According to AM05, Ni₂In₃ [P3̄m1] (ε = +1.6% along [112̄0], all other strain components zero) has a density of states within about 0.2 eV of the Fermi level of 0.347 states/eV per atom.